First-principles data

LaLuOs4B4 [#22]
functional: r²SCAN
formation energy: -0.49 eV/atom

KNbS2 [#194]
functional: GGA-PBE
formation energy: -1.21 eV/atom

LaMgGa [P-62m]
functional: r²SCAN
formation energy: -0.55 eV/atom

Na2NiFeO4 [P-1]
functional: r²SCAN+U
formation energy: -1.57 eV/atom